formula; symmetry; case; functional; remark; result; measured
Sc2Zn3In3; #47; -; PBEsol; -; bulk elastic modulus 79 GPa; -
Ti4VPd3; #123; -; r2SCAN; -; E_f -0.40 eV per atom; -
GdNiGa; P-62m; -; SevenNet-0 (machine-learned potential); -; mean atomic volume 18.3 Å³ per atom; -
InGa2Al3P6; #156; neutral V(Ga) (site 2 of 2), periodic cell with 48 atoms; PBEsol; doubtful: the moment doesn't fit the electron count, so bands are partly filled on this k-mesh; "total spin magnetic moment of the cell 1.122 Bohr magnetons; maximum atom-resolved spin moment 0.274 Bohr magnetons"; -
Mg2Zn4S3Se3; #8; neutral V(Se) (next to 1 Mg and 3 Zn), 48-atom supercell, referenced to the pure elements; rev-vdW-DF2; doubtful: it includes the strain energy of another functional's geometry; formation enthalpy 3.33 eV; -
BaSbAsO6; #149; -; HSE06; -; E_f -1.85 eV per atom; -
Fe5Si3; #229; -; WC; -; "electronic density of states near the Fermi level (within about 0.4 eV) 0.629 states/eV per atom; spin polarization P close to the Fermi level 26.73 %; maximum atom-resolved spin moment 2.365 Bohr magnetons"; Fe5Si3 (D8_8 (Mn5Si3 type), P63/mcm): ordered moment 1.05 μB (for Fe, 0 K, 4d site)
Zr3CrAl2C2; #156; -; r2SCAN; -; "unit-cell edge length a 3.243 Å; lattice parameter c 14.12 Å"; -
Pd2Te3; #148; neutral V(Pd) (8-fold site), periodic cell with 40 atoms; r2SCAN; -; electronic density of states near the Fermi level (within about 0.4 eV) 0.491 states/eV per atom; -
AgNCO; #11; sheet, thickness 1 layer; r²SCAN+D3(BJ); -; E_f -0.19 eV per atom; -
Ti2V11; #166; neutral Va(V) (6-fold site), periodic cell with 52 atoms; r2SCAN; -; electronic density of states near the Fermi level (within about 0.4 eV) 1.272 states/eV per atom; -
Y6AlTe2; #189; (10-10)-oriented surface, film 14.2 angstroms in thickness; r2SCAN; -; work function Φ 3.09 eV; -
HfTi2Te6; #162; -; r²SCAN-L; doubtful: it includes the strain energy of another functional's geometry; ΔH_mix relative to TiTe2 (P-3m1) and HfTe2 (P-3m1) 9.333 meV atom⁻¹; -
Y2BiTe; #166; I(Te), on 1 of 7 sublattice sites; HSE06; -; substitutional energy 1.59 eV; -
In2Al4PSb5; #1; neutral In(Al) (site 4 of 4), periodic cell with 24 atoms; r2SCAN; -; "calculated largest gap near EF 0.710 eV; calculated energy separation between the highest filled and lowest empty states 0.710 eV"; -
Ga7N3As4; #146; neutral V(Ga) (site 1 of 3), periodic cell with 42 atoms; PBEsol; doubtful; "total spin magnetic moment of the cell 0.317 Bohr magnetons; maximum atom-resolved spin moment 0.059 Bohr magnetons"; -
Ca2BiS; #166; (11-20)-oriented surface, film 6.0 angstroms in thickness; optPBE-vdW; doubtful: it includes the strain energy of another functional's geometry; surface energy γ 0.81 J m-2; -
Ta8Rh; #139; -; PET-OMat-S (machine-learned potential); -; E_f -0.15 eV per atom; -
IrRh3; #221; (111)-oriented surface, film 10.9 angstroms in thickness; HSE06; -; electronic density of states near the Fermi level (within about 0.2 eV) 1.001 states/eV per atom; -
BaBi2O6; P-31m; (10-11) surface, 3.7 Å film; r2SCAN; -; surface energy γ 0.72 J m-2; -
In3N2P; #44; (100)-oriented surface, film 7.4 angstroms in thickness; HSE06; -; calculated bandgap energy 1.43 eV; -
Hf2Zn3; -; (001) film, thickness ~8 Å, Hg replacing the outermost Zn atoms; r2SCAN; -; work function Φ 4.72 eV; -
NbZnGa; #129; -; PBEsol; -; E_f -0.24 eV per atom; -
BaYCuSe3; P21/m; (010) surface, 6.1 Å film; HISS; -; VBM depth below vacuum 5.16 eV; -
antifluorite magnesium germanide; -; neutral Cu(i), 24-atom cell, Ge-rich growth conditions; rSCAN; -; formation enthalpy 1.15 eV; -
Ga8P7As; Fmm2; neutral P interstitial, 32-atom cell; HSE06; -; "calculated largest gap near EF 0.936 eV; calculated energy separation between the highest filled and lowest empty states 0.000 eV"; -
Sc2Pd2Ag; P4/mbm; neutral Sc vacancy, 30-atom cell, from the pure elements; SevenNet-l3i5 (machine-learned potential); -; formation enthalpy 2.40 eV; -
SrAu2SnSe4; #23; (010)-oriented surface, film 11.8 angstroms in thickness; HSE06; -; calculated min. direct gap 1.491 eV; -
ScFeO3; Pnma; -; PBEsol+DMFT; -; calculated bandgap energy 3.00 eV; -
Tl5F3Br2; #12; -; r2SCAN; -; CBM effective mass 0.51 mₑ; -
Al2TaNbO8; #8; N(O) (site 8 of 8), doped with 6.25% nitrogen; GW (G0W0@r²SCAN); -; "calculated largest gap near EF 2.697 eV; calculated energy separation between the highest filled and lowest empty states 2.697 eV"; -
Ba2La2CoTe2O12; #148; neutral F(i), 38-atom supercell, referenced to the pure elements; HSE06; doubtful: it includes the strain energy of another functional's geometry; formation enthalpy 0.98 eV; -